Formula & Case & Method & Remark & log₁₀ of the uptake selectivity ratio, TiN(100) over SiO$_2$, at 150 °C & log₁₀ of the uptake selectivity ratio, TiN(100) over SiO$_2$, at 250 °C & log₁₀ of the uptake selectivity ratio, TiN(100) over SiO$_2$, at 350 °C \\
\hline
bare TiN(100) versus amorphous SiO2 with 4.1 OH per nm² & initial uptake of bis(tert-butylimido)bis(dimethylamido)molybdenum after the inhibitor acetylacetone (enol) (100 Pa; a layer with a one-molecule gap in each cell wherever it stays), precursor at 10 Pa & transition-state theory on r2SCAN+rVV10 (no better than guessing on published processes) & this method missed its lab check on sticking probabilities; first steps on ideal surfaces, not a film's selectivity; one patch of a glass that a learned potential made; the slab has a lower form; this approach missed its lab check on selectivity; uptake on SiO2 may be too high; uptake on TiN(100) is rough & -30.8 & -27.1 & -24.5 \\